Relaxed structures from a DFT study of these cases:
- an N vacancy with added 2 H near the interface of Al2O3 on GaN(0001)
- an N vacancy near the interface of Al2O3 on GaN(0001)

They can include metastable forms and reference structures, such as a clean host or a free molecule. Learned potentials proposed many of the starting structures, and made any amorphous part.

A periodic cell (Al52Ga75H6N74O79, charge -4, net moment 1 μB), relaxed in r2SCAN:
286
Lattice="11.4785 0 0 -0.4415 11.47 0 -0.3313 -0.3754 23.6772" pbc="T T T"
N 7.865 5.498 0.024
N 0.795 10.095 0.013
N 8.743 2.461 0.095
N 2.529 4.007 0.076
N 10.958 4.792 0.103
N 6.967 8.557 0.135
N 6.544 0.18 0.219
N 0.339 1.696 0.172
N 4.754 6.267 0.152
N 1.69 7.067 0.232
N 3.916 9.372 0.182
N 10.047 7.839 0.267
N 9.155 10.894 0.265
Ga 5.162 1.49 0.675
Ga 2.161 2.194 0.702
Ga 7.358 3.742 0.679
Ga 2.547 10.633 0.736
Ga 8.304 0.739 0.849
Ga 10.478 3.017 0.763
Ga 4.317 4.473 0.75
Ga 1.226 5.249 0.795
Ga 9.58 6.011 0.794
Ga 6.56 6.754 0.772
Ga 3.487 7.577 0.811
Ga 0.345 8.364 0.818
Ga 5.679 9.836 0.826
Ga 10.968 11.347 0.787
Ga 8.689 9.088 0.878
N 5.187 1.459 2.658
N 2.111 2.214 2.663
N 10.498 2.986 2.708
N 7.395 3.744 2.672
N 4.31 4.502 2.701
N 1.226 5.275 2.728
N 9.609 6.029 2.735
N 6.535 6.801 2.723
N 3.442 7.576 2.739
N 0.352 8.346 2.746
N 2.543 10.64 2.69
N 10.949 11.393 2.723
N 8.288 0.708 2.771
N 8.722 9.105 2.794
N 5.657 9.871 2.753
Ga 3.433 0.953 3.349
Ga 5.639 3.233 3.35
Ga 6.508 0.202 3.378
Ga 0.352 1.714 3.365
Ga 8.726 2.5 3.384
Ga 2.551 3.989 3.362
Ga 10.937 4.764 3.387
Ga 7.843 5.514 3.378
Ga 4.766 6.284 3.363
Ga 1.674 7.058 3.385
Ga 10.057 7.815 3.39
Ga 6.959 8.581 3.417
Ga 3.873 9.374 3.365
Ga 0.796 10.131 3.389
Ga 9.178 10.897 3.405
N 6.516 0.203 5.319
N 3.426 0.961 5.299
N 0.343 1.717 5.313
N 8.733 2.489 5.333
N 5.64 3.248 5.304
N 2.546 3.997 5.304
N 10.931 4.767 5.323
N 7.849 5.537 5.324
N 4.763 6.3 5.3
N 1.664 7.058 5.312
N 10.055 7.821 5.323
N 3.873 9.383 5.297
N 0.785 10.135 5.315
N 9.177 10.896 5.343
N 6.966 8.603 5.35
Ga 3.434 7.59 5.942
Ga 11.388 -0.066 5.996
Ga 8.285 0.699 5.985
Ga 5.185 1.471 5.969
Ga 2.102 2.225 5.993
Ga 10.505 2.99 6
Ga 7.401 3.761 5.981
Ga 4.305 4.525 5.963
Ga 1.22 5.273 5.983
Ga 9.617 6.046 5.999
Ga 6.522 6.813 5.982
Ga 0.344 8.344 5.973
Ga 8.75 9.102 6
Ga 5.633 9.888 5.978
Ga 2.546 10.646 5.972
N 3.444 7.619 7.843
N -0.091 -0.069 7.933
N 8.28 0.695 7.931
N 5.173 1.486 7.91
N 2.09 2.219 7.942
N 10.501 2.979 7.947
N 7.399 3.77 7.926
N 4.294 4.546 7.9
N 1.201 5.243 7.898
N 9.616 6.049 7.939
N 6.53 6.838 7.915
N 0.343 8.361 7.874
N 8.768 9.107 7.937
N 5.64 9.915 7.912
N 2.54 10.654 7.9
Ga 5.612 3.274 8.547
Ga 6.981 8.641 8.544
Ga 6.497 0.231 8.592
Ga 3.416 0.944 8.588
Ga 0.331 1.69 8.629
Ga 8.728 2.48 8.566
Ga 2.535 4.018 8.602
Ga 10.929 4.78 8.637
Ga 7.847 5.568 8.589
Ga 4.73 6.357 8.553
Ga 1.679 7.055 8.63
Ga 10.117 7.819 8.647
Ga 3.859 9.373 8.555
Ga 0.79 10.097 8.605
Ga 9.188 10.897 8.592
H 2.475 6.391 10.021
H 0.646 6.899 9.981
N 6.465 0.301 10.547
N 3.405 0.922 10.535
N 8.703 2.467 10.499
N 5.606 3.293 10.482
N 7.811 5.568 10.544
N 4.772 6.39 10.464
N 6.991 8.705 10.47
N 3.895 9.428 10.47
N 0.791 10.098 10.527
N 9.187 10.918 10.536
N 0.304 1.652 10.614
N 2.58 3.922 10.553
N 10.845 4.72 10.595
N 10.07 7.81 10.585
Ga 7.38 3.763 11.061
Ga 4.32 4.633 11.078
Ga 6.485 6.908 11.086
Ga 3.209 7.648 11.147
Ga 8.794 9.122 11.105
Ga 5.623 9.945 11.069
Ga 8.263 0.693 11.195
Ga 5.093 1.568 11.196
Ga 2.093 2.18 11.154
Ga 10.45 2.946 11.15
Ga 1.256 5.331 11.182
Ga 2.527 10.589 11.17
Ga 9.571 6.066 11.259
Ga 0.673 8.076 11.281
Ga -0.512 11.266 11.259
H 8.287 0.641 12.732
O 7.296 3.371 12.898
O 4.768 4.827 12.941
O 6.616 7.4 12.861
O 3.953 7.564 12.908
O 5.381 10.015 12.908
O 1.847 2.103 13.038
O 4.644 2.059 13.026
O 1.005 4.654 12.99
O 9.052 9.021 12.957
O 10.361 2.823 13.121
O 9.015 6.141 13.141
O -0.24 10.714 13.076
O 2.586 10.832 13.081
O 0.148 7.818 13.335
Al 8.166 7.696 13.671
Al 0.557 3.158 13.783
Al 5.614 3.397 13.767
Al 0.796 6.223 13.819
Al 5.326 8.382 13.794
Al 8.71 2.878 13.905
Al 3.991 6.123 13.904
Al 4.164 10.834 13.948
Al 10.6 9.213 14.012
Al 1.14 11.21 14.236
Al 3.073 2.317 14.341
O 2.381 6.175 14.739
O 8.637 1.322 14.804
O -0.366 5.409 14.934
Al 9.323 5.748 14.89
O 6.943 8.612 14.892
O 5.523 0.469 14.99
O 4.164 3.603 15.019
O 4.262 9.397 14.995
O 0.372 0.875 15.06
O 5.059 6.831 15.099
O 3.063 0.728 15.231
O 6.662 2.968 15.247
O 8.977 4.017 15.193
O 9.5 7.628 15.151
O 9.463 10.234 15.241
O 0.743 9.768 15.274
Al 10.141 0.489 15.357
O 1.457 3.087 15.351
Al 7.005 1.159 15.593
O 7.502 5.913 15.716
Al 7.972 9.616 15.945
Al 6.472 7.3 16.129
Al 7.471 4.202 16.318
Al 4.481 0.822 16.494
Al 2.368 6.446 16.488
Al 0.676 1.964 16.589
Al -0.213 5.064 16.648
O 7.242 11.067 16.554
Al 4.343 3.956 16.731
Al 4.04 9.118 16.665
O 2.537 8.188 16.835
O 10.377 1.354 16.866
Al 0.982 9.166 16.882
Al 9.575 7.612 17.019
O 9.692 5.838 17.06
O 0.782 6.353 17.136
O 6.136 1.406 17.211
O 7.942 8.297 17.151
O 3.831 2.358 17.301
O 5.926 4.482 17.404
O 3.262 5.225 17.422
O 5.306 8.036 17.366
O 10.789 8.853 17.437
O -0.072 3.513 17.489
O 3.968 10.727 17.457
O 8.517 3.783 17.795
Al 9.621 2.444 17.995
Al 7.163 0.352 18.068
O 1.515 1.374 18.1
O 1.576 9.866 18.481
O 8.511 1.182 18.734
Al 9.057 5.34 18.722
Al 3.313 2.318 18.977
O 9.703 7.263 19.083
Al 5.068 7.663 19.072
Al 10.261 9.251 19.127
Al 1.526 -0.022 19.204
Al 5.894 4.623 19.215
O 5.913 10.784 19.244
O 2.13 3.674 19.316
O 8.682 10.118 19.34
Al 4.095 10.649 19.344
O -0.628 10.986 19.305
Al 0.313 3.458 19.374
Al 2.931 5.316 19.355
O 4.655 6 19.442
O 3.753 8.809 19.422
O 10.584 2.172 19.507
O 10.708 4.947 19.471
O 1.713 6.645 19.541
O 3.405 0.602 19.596
Al 9.866 0.481 19.656
O 4.808 3.261 19.688
O 7.536 5.202 19.714
Al 1.956 8.448 19.656
Al -0.165 6.662 19.802
Al 7.118 9.666 19.842
O 6.501 8.077 19.934
O 0.145 8.507 20.083
O 1.582 -0.27 21.125
O 6.737 2.087 21.328
O 0.547 3.615 21.301
O 3.06 5.105 21.295
O 3.991 10.625 21.314
O 9.316 0.622 21.39
O 3.396 2.28 21.539
O 5.813 4.768 21.524
O 2.057 8.676 21.474
Al 5.242 2.936 21.565
O 8.97 3.854 21.567
O 10.807 6.319 21.553
O 7.242 9.751 21.614
Al 3.17 0.456 21.671
Al 7.607 5.128 21.663
O 8.026 6.917 21.717
O 4.83 7.641 21.731
O 10.022 9.263 21.709
Al 0.48 9.596 21.752
Al 8.353 2.13 21.888
Al 2.237 3.635 21.877
Al 10.619 4.521 21.899
Al 6.635 8.064 21.886
Al 4.48 5.89 21.971
Al 3.679 9.012 22.015
Al 9.639 7.523 22.118
Al 8.762 10.476 22.128
H -0.011 1.303 22.827
H 6.246 -0.221 22.875
H 1.354 6.716 22.888
N 3.098 0.513 23.635
N 5.262 2.869 23.631

A periodic cell (Al52Ga75H6N74O79, charge -3), relaxed in r2SCAN:
286
Lattice="11.4785 0 0 -0.4415 11.47 0 -0.3313 -0.3754 23.6772" pbc="T T T"
N 7.869 5.5 0.015
N 0.798 10.095 0.009
N 8.745 2.461 0.085
N 2.531 4.006 0.067
N 10.96 4.793 0.106
N 4.757 6.269 0.144
N 6.969 8.557 0.13
N 6.546 0.178 0.211
N 0.34 1.694 0.162
N 1.693 7.067 0.227
N 3.918 9.372 0.181
N 10.052 7.841 0.26
N 9.16 10.895 0.259
Ga 5.165 1.49 0.664
Ga 2.162 2.192 0.69
Ga 7.361 3.743 0.668
Ga 4.32 4.474 0.739
Ga 2.549 10.633 0.734
Ga 8.305 0.738 0.84
Ga 10.479 3.013 0.754
Ga 1.23 5.25 0.792
Ga 9.58 6.015 0.79
Ga 6.561 6.755 0.765
Ga 3.489 7.577 0.807
Ga 0.348 8.365 0.815
Ga 5.682 9.835 0.824
Ga 10.971 11.345 0.783
Ga 8.691 9.088 0.872
N 5.187 1.457 2.648
N 2.11 2.207 2.653
N 10.496 2.98 2.7
N 7.394 3.744 2.663
N 4.311 4.502 2.693
N 1.225 5.271 2.727
N 9.605 6.03 2.733
N 6.53 6.799 2.721
N 3.44 7.572 2.739
N 0.352 8.342 2.747
N 2.543 10.633 2.692
N 10.95 11.386 2.723
N 8.287 0.703 2.764
N 8.722 9.101 2.792
N 5.655 9.866 2.754
Ga 3.434 0.948 3.336
Ga 5.639 3.23 3.335
Ga 2.554 3.98 3.341
Ga 6.507 0.198 3.366
Ga 0.35 1.71 3.351
Ga 8.722 2.496 3.369
Ga 10.93 4.758 3.367
Ga 7.838 5.512 3.368
Ga 4.763 6.282 3.358
Ga 1.673 7.055 3.378
Ga 10.057 7.813 3.385
Ga 6.959 8.577 3.412
Ga 3.873 9.367 3.365
Ga 0.795 10.125 3.388
Ga 9.177 10.893 3.396
N 6.513 0.194 5.315
N 3.426 0.949 5.294
N 0.339 1.709 5.308
N 8.726 2.482 5.327
N 5.636 3.246 5.297
N 2.548 3.982 5.29
N 10.915 4.756 5.311
N 7.841 5.537 5.324
N 4.753 6.3 5.311
N 1.658 7.046 5.321
N 10.057 7.817 5.333
N 3.87 9.365 5.313
N 0.783 10.12 5.33
N 9.175 10.888 5.343
N 6.965 8.597 5.356
Ga 5.187 1.467 5.95
Ga 4.302 4.517 5.945
Ga 1.209 5.241 5.925
Ga 3.424 7.579 5.944
Ga 11.383 -0.07 5.981
Ga 8.281 0.693 5.97
Ga 2.099 2.211 5.968
Ga 10.494 2.977 5.979
Ga 7.397 3.757 5.966
Ga 9.608 6.039 5.985
Ga 6.514 6.809 5.977
Ga 0.341 8.333 5.968
Ga 8.746 9.098 5.992
Ga 5.634 9.883 5.969
Ga 2.548 10.64 5.961
N -0.09 -0.08 7.931
N 8.277 0.687 7.926
N 5.177 1.487 7.899
N 2.083 2.207 7.933
N 10.491 2.97 7.942
N 7.393 3.775 7.921
N 4.282 4.545 7.9
N 1.182 5.203 7.854
N 9.605 6.047 7.944
N 6.502 6.839 7.929
N 3.39 7.598 7.893
N 0.354 8.331 7.915
N 8.773 9.096 7.946
N 5.633 9.905 7.917
N 2.543 10.648 7.901
Ga 8.712 2.475 8.547
Ga 5.611 3.274 8.528
Ga 4.713 6.347 8.548
Ga 1.637 6.993 8.463
Ga 6.979 8.639 8.539
Ga 6.496 0.231 8.579
Ga 3.427 0.949 8.557
Ga 0.324 1.687 8.614
Ga 2.531 3.992 8.554
Ga 10.905 4.76 8.6
Ga 7.829 5.569 8.58
Ga 10.106 7.81 8.634
Ga 3.86 9.378 8.555
Ga 0.798 10.11 8.586
Ga 9.184 10.897 8.58
H 1.444 6.553 9.994
N 6.471 0.318 10.541
N 3.429 0.972 10.508
N 8.693 2.486 10.485
N 5.596 3.33 10.468
N 2.572 3.951 10.534
N 7.783 5.608 10.546
N 4.61 6.445 10.475
N 7.02 8.698 10.473
N 3.913 9.476 10.477
N 0.824 10.16 10.515
N 9.199 10.913 10.532
N 0.304 1.675 10.613
N 10.842 4.749 10.591
N 10.236 7.795 10.592
Ga 2.102 2.175 11.145
Ga 7.373 3.784 11.053
Ga 4.318 4.645 11.087
Ga 6.417 6.929 11.082
Ga 8.848 9.106 11.092
Ga 5.665 9.97 11.08
Ga 8.269 0.701 11.19
Ga 5.116 1.598 11.199
Ga 10.419 2.942 11.161
Ga 1.168 5.043 11.239
Ga 2.565 10.675 11.159
Ga -0.077 -0.174 11.253
Ga 9.55 6.092 11.283
Ga 3.226 7.81 11.256
Ga 0.672 8.332 11.39
H 1.802 6.319 12.026
H 8.278 0.632 12.726
O 7.27 3.394 12.881
O 4.752 4.85 12.935
O 6.59 7.398 12.856
O 9.071 8.983 12.934
O 5.395 10.025 12.912
O 1.889 2.022 13.015
O 4.645 2.086 13.011
O 0.859 4.463 13.027
O 3.944 7.6 12.965
O -0.204 10.63 13.03
O 10.282 2.746 13.086
O 9.013 6.148 13.148
O 2.604 10.828 13.068
O 0.187 7.754 13.286
Al 8.146 7.691 13.668
Al 0.495 2.88 13.822
Al 5.607 3.413 13.769
Al 0.811 6.105 13.806
Al 5.343 8.401 13.827
Al 8.658 2.887 13.907
Al 4.003 6.134 13.931
Al 10.592 9.168 14.047
Al 4.172 10.84 13.952
Al 1.135 11.24 14.188
Al 3.068 2.334 14.362
O 2.383 6.118 14.73
O 0.273 1.035 14.823
O 8.595 1.333 14.805
Al 9.336 5.766 14.909
O 6.96 8.615 14.879
O 5.481 0.51 14.987
O 4.182 3.615 15.018
O -0.362 5.451 14.963
O 4.291 9.419 15.009
O 5.072 6.845 15.112
O 9.544 7.675 15.139
O 3.013 0.726 15.234
O 6.676 2.986 15.231
O 8.988 4.028 15.176
O 9.454 10.266 15.204
Al 10.107 0.522 15.308
O 1.513 3.059 15.34
O 0.702 9.834 15.27
Al 6.976 1.169 15.599
O 7.516 5.932 15.687
Al 7.981 9.63 15.938
Al 6.49 7.313 16.146
Al 7.483 4.217 16.31
Al 4.454 0.829 16.508
Al 2.358 6.452 16.483
O 7.215 11.065 16.535
Al 0.702 1.997 16.594
Al 4.351 3.97 16.736
Al -0.216 5.088 16.667
Al 4.042 9.125 16.677
O 10.432 1.339 16.826
O 2.525 8.205 16.777
Al 0.982 9.198 16.875
O 9.676 5.85 17.035
Al 9.589 7.627 17.04
O 7.946 8.299 17.13
O 6.126 1.414 17.212
O 0.781 6.374 17.155
O 3.826 2.373 17.302
O 5.941 4.499 17.396
O 3.263 5.239 17.412
O 5.311 8.046 17.367
O 10.788 8.889 17.425
O -0.057 3.516 17.461
O 3.964 10.736 17.457
O 8.539 3.777 17.772
Al 9.649 2.435 17.958
Al 7.162 0.355 18.059
O 1.517 1.345 18.056
O 1.581 9.867 18.471
O 8.537 1.176 18.683
Al 9.063 5.335 18.709
Al 3.352 2.334 18.999
O 9.714 7.274 19.047
Al 5.073 7.67 19.076
Al 10.27 9.268 19.127
Al 1.534 -0.018 19.194
Al 5.907 4.637 19.216
O 5.918 10.793 19.24
O 2.137 3.671 19.3
O 8.684 10.123 19.323
Al 4.1 10.655 19.348
O -0.621 10.995 19.305
Al 0.319 3.471 19.375
O 10.725 4.961 19.421
Al 2.936 5.322 19.354
O 4.662 6.005 19.431
O 3.752 8.814 19.4
O 10.599 2.177 19.478
O 1.724 6.651 19.539
Al 9.872 0.487 19.646
O 3.409 0.609 19.584
O 4.827 3.269 19.679
O 7.551 5.206 19.7
Al 1.96 8.453 19.656
Al -0.156 6.668 19.785
Al 7.124 9.676 19.841
O 6.511 8.085 19.926
O 0.15 8.509 20.072
O 1.589 -0.267 21.115
O 6.747 2.094 21.309
O 0.549 3.632 21.286
O 3.069 5.104 21.284
O 3.993 10.626 21.303
O 9.318 0.629 21.374
O 3.4 2.285 21.517
O 5.824 4.777 21.507
O 10.8 6.316 21.53
O 2.061 8.682 21.468
Al 5.254 2.942 21.564
O 8.98 3.859 21.556
O 7.249 9.758 21.61
Al 3.172 0.459 21.667
Al 7.618 5.135 21.658
O 8.032 6.923 21.706
O 4.833 7.647 21.716
O 10.027 9.268 21.695
Al 0.486 9.603 21.75
Al 8.359 2.135 21.88
Al 2.24 3.639 21.872
Al 10.622 4.526 21.912
Al 6.641 8.07 21.881
Al 4.486 5.895 21.964
Al 3.682 9.016 22.016
Al 9.644 7.527 22.111
Al 8.769 10.483 22.123
H -0.011 1.296 22.817
H 6.249 -0.228 22.867
H 1.358 6.717 22.884
N 3.102 0.513 23.625
N 5.266 2.871 23.616

A periodic cell (Al52Ga75H6N74O79, charge -2, net moment 1 μB), relaxed in r2SCAN:
286
Lattice="11.4785 0 0 -0.4415 11.47 0 -0.3313 -0.3754 23.6772" pbc="T T T"
N 7.867 5.5 0.024
N 0.798 10.095 0.017
N 8.744 2.461 0.091
N 2.53 4.007 0.073
N 10.959 4.793 0.108
N 4.756 6.269 0.149
N 6.969 8.557 0.136
N 6.545 0.178 0.218
N 0.339 1.694 0.168
N 1.691 7.067 0.233
N 3.917 9.371 0.185
N 10.051 7.84 0.264
N 9.159 10.895 0.262
Ga 5.164 1.49 0.668
Ga 2.161 2.193 0.692
Ga 7.36 3.743 0.67
Ga 4.319 4.474 0.741
Ga 2.549 10.632 0.735
Ga 8.305 0.738 0.841
Ga 10.478 3.014 0.755
Ga 1.228 5.249 0.792
Ga 9.579 6.014 0.79
Ga 6.56 6.755 0.767
Ga 3.489 7.577 0.807
Ga 0.346 8.364 0.816
Ga 5.681 9.834 0.825
Ga 10.969 11.344 0.784
Ga 8.691 9.088 0.872
N 5.187 1.456 2.653
N 2.11 2.206 2.655
N 10.496 2.979 2.702
N 7.395 3.742 2.667
N 4.311 4.501 2.696
N 1.224 5.27 2.728
N 9.605 6.029 2.735
N 6.53 6.798 2.724
N 3.439 7.571 2.74
N 0.352 8.341 2.749
N 2.543 10.632 2.695
N 10.95 11.385 2.724
N 8.287 0.702 2.766
N 8.722 9.1 2.793
N 5.654 9.865 2.756
Ga 3.433 0.947 3.336
Ga 5.639 3.23 3.335
Ga 2.553 3.98 3.34
Ga 6.507 0.197 3.366
Ga 0.35 1.709 3.35
Ga 8.723 2.495 3.369
Ga 10.929 4.758 3.367
Ga 7.838 5.512 3.368
Ga 4.763 6.282 3.358
Ga 1.672 7.054 3.377
Ga 10.057 7.813 3.384
Ga 6.959 8.577 3.411
Ga 3.873 9.366 3.364
Ga 0.795 10.124 3.388
Ga 9.176 10.892 3.395
N 6.513 0.195 5.313
N 3.425 0.95 5.293
N 0.339 1.709 5.306
N 8.726 2.482 5.325
N 5.636 3.246 5.296
N 2.547 3.982 5.289
N 10.914 4.756 5.31
N 7.841 5.537 5.322
N 4.752 6.3 5.309
N 1.657 7.045 5.319
N 10.056 7.817 5.33
N 3.87 9.365 5.311
N 0.782 10.12 5.327
N 9.175 10.889 5.341
N 6.965 8.596 5.354
Ga 5.186 1.467 5.948
Ga 4.302 4.517 5.943
Ga 1.208 5.241 5.925
Ga 3.423 7.579 5.942
Ga 11.383 -0.071 5.98
Ga 8.28 0.692 5.968
Ga 2.099 2.211 5.967
Ga 10.495 2.977 5.979
Ga 7.397 3.757 5.964
Ga 9.607 6.039 5.983
Ga 6.514 6.809 5.975
Ga 0.34 8.333 5.965
Ga 8.746 9.097 5.99
Ga 5.633 9.883 5.967
Ga 2.548 10.639 5.959
N -0.089 -0.08 7.926
N 8.278 0.686 7.921
N 5.177 1.487 7.894
N 2.084 2.207 7.928
N 10.492 2.969 7.939
N 7.394 3.774 7.915
N 4.282 4.545 7.894
N 1.182 5.203 7.852
N 9.606 6.047 7.939
N 6.502 6.838 7.924
N 3.39 7.597 7.888
N 0.354 8.331 7.909
N 8.774 9.095 7.941
N 5.633 9.903 7.912
N 2.544 10.648 7.896
Ga 8.713 2.475 8.544
Ga 5.611 3.274 8.525
Ga 4.713 6.347 8.545
Ga 1.635 6.995 8.464
Ga 6.98 8.639 8.536
Ga 6.496 0.23 8.576
Ga 3.427 0.948 8.555
Ga 0.325 1.685 8.613
Ga 2.532 3.993 8.553
Ga 10.905 4.76 8.599
Ga 7.829 5.568 8.577
Ga 10.107 7.811 8.632
Ga 3.861 9.378 8.552
Ga 0.799 10.109 8.584
Ga 9.185 10.896 8.578
H 1.433 6.556 9.989
N 6.473 0.318 10.534
N 3.43 0.972 10.502
N 8.693 2.486 10.479
N 5.597 3.331 10.461
N 2.571 3.952 10.529
N 7.783 5.608 10.54
N 4.612 6.445 10.469
N 7.021 8.698 10.468
N 3.916 9.477 10.471
N 0.825 10.158 10.51
N 9.2 10.914 10.526
N 0.305 1.676 10.607
N 10.839 4.748 10.586
N 10.236 7.796 10.586
Ga 7.373 3.785 11.049
Ga 2.105 2.174 11.144
Ga 4.318 4.645 11.084
Ga 6.418 6.929 11.081
Ga 8.848 9.107 11.091
Ga 5.667 9.97 11.078
Ga 8.269 0.702 11.188
Ga 5.118 1.598 11.195
Ga 10.418 2.941 11.16
Ga 1.165 5.037 11.241
Ga 2.567 10.674 11.157
Ga -0.076 -0.175 11.251
Ga 9.55 6.094 11.28
Ga 3.23 7.813 11.255
Ga 0.674 8.335 11.394
H 1.788 6.322 12.013
H 8.278 0.63 12.723
O 7.273 3.396 12.875
O 4.751 4.848 12.928
O 6.593 7.399 12.851
O 9.072 8.983 12.93
O 5.393 10.024 12.907
O 1.894 2.027 13.011
O 4.654 2.081 13.001
O 0.856 4.461 13.027
O 3.947 7.596 12.959
O -0.201 10.627 13.022
O 10.28 2.747 13.078
O 9.019 6.149 13.14
O 2.604 10.828 13.061
O 0.189 7.753 13.275
Al 8.148 7.691 13.667
Al 0.493 2.874 13.823
Al 5.609 3.41 13.764
Al 0.812 6.104 13.807
Al 5.344 8.401 13.826
Al 8.657 2.888 13.908
Al 4.006 6.132 13.931
Al 10.591 9.168 14.047
Al 4.172 10.842 13.95
Al 1.135 11.238 14.185
Al 3.065 2.335 14.366
O 2.384 6.118 14.728
O 0.273 1.038 14.81
O 8.6 1.333 14.804
Al 9.339 5.766 14.904
O 6.962 8.616 14.876
O 5.484 0.511 14.984
O 4.184 3.615 15.012
O -0.36 5.455 14.965
O 4.291 9.42 15.006
O 5.075 6.845 15.109
O 9.547 7.675 15.135
O 3.015 0.722 15.229
O 6.682 2.986 15.224
O 8.994 4.029 15.174
O 9.456 10.267 15.201
Al 10.111 0.523 15.309
O 1.514 3.057 15.34
O 0.7 9.832 15.267
Al 6.979 1.169 15.597
O 7.521 5.934 15.681
Al 7.982 9.632 15.935
Al 6.492 7.313 16.145
Al 7.487 4.218 16.306
Al 4.46 0.828 16.504
Al 2.359 6.453 16.483
O 7.217 11.066 16.535
Al 0.707 2.006 16.603
Al 4.352 3.971 16.731
Al -0.215 5.093 16.669
Al 4.044 9.127 16.674
O 10.443 1.343 16.826
O 2.528 8.207 16.778
Al 0.983 9.197 16.874
O 9.677 5.852 17.041
Al 9.59 7.628 17.038
O 7.948 8.301 17.128
O 6.127 1.416 17.209
O 0.782 6.378 17.157
O 3.827 2.373 17.292
O 5.942 4.5 17.39
O 3.263 5.238 17.413
O 5.311 8.045 17.367
O 10.789 8.889 17.426
O -0.052 3.523 17.468
O 3.965 10.737 17.459
O 8.539 3.777 17.771
Al 9.648 2.433 17.959
Al 7.161 0.356 18.058
O 1.529 1.359 18.071
O 1.581 9.868 18.474
O 8.539 1.173 18.684
Al 9.061 5.334 18.712
Al 3.335 2.329 18.982
O 9.714 7.276 19.054
Al 5.073 7.669 19.075
Al 10.271 9.269 19.126
Al 1.535 -0.018 19.2
Al 5.902 4.633 19.208
O 5.918 10.795 19.243
O 2.135 3.673 19.311
O 8.688 10.123 19.341
Al 4.1 10.656 19.349
O -0.62 10.998 19.306
Al 0.316 3.472 19.38
O 10.719 4.96 19.438
Al 2.935 5.322 19.356
O 4.662 6.004 19.437
O 3.753 8.815 19.411
O 10.597 2.177 19.481
O 1.722 6.652 19.544
Al 9.872 0.488 19.65
O 3.408 0.61 19.594
O 4.819 3.268 19.678
O 7.546 5.201 19.704
Al 1.959 8.453 19.659
Al -0.158 6.67 19.79
Al 7.122 9.676 19.845
O 6.508 8.085 19.932
O 0.149 8.513 20.079
O 1.587 -0.265 21.125
O 6.742 2.091 21.321
O 0.547 3.626 21.297
O 3.066 5.107 21.293
O 3.995 10.628 21.313
O 9.319 0.631 21.381
O 3.404 2.285 21.536
O 5.82 4.772 21.52
O 10.802 6.319 21.539
O 2.059 8.681 21.476
Al 5.248 2.942 21.56
O 8.976 3.858 21.565
O 7.246 9.758 21.617
Al 3.174 0.459 21.668
Al 7.613 5.132 21.657
O 8.029 6.92 21.714
O 4.833 7.646 21.728
O 10.029 9.268 21.71
Al 0.484 9.602 21.752
Al 8.355 2.135 21.883
Al 2.24 3.639 21.872
Al 10.62 4.526 21.908
Al 6.64 8.069 21.882
Al 4.485 5.895 21.965
Al 3.682 9.015 22.015
Al 9.642 7.527 22.113
Al 8.767 10.482 22.122
H -0.011 1.296 22.823
H 6.247 -0.228 22.874
H 1.356 6.717 22.889
N 3.1 0.513 23.635
N 5.266 2.869 23.629
